Task: estimate the r²SCAN molecular dynamics result for the recoil ejection of O from the surface of initially bare Ru(10-10), then modified (added O: 13.1 per nm²) (kick along the outward normal to the O atom, which has 2 O-Ru bonds to the surface and is outermost, 0.92 nm² cell at 0 K) (remark: not checked against measurements).
Answer: estimated kinetic energy remaining in the outward motion of O once free of the surface, given a recoil of 5.101 eV 0.18 eV and estimated kinetic energy remaining in the outward motion of O once free of the surface, given a recoil of 7.005 eV 2.11 eV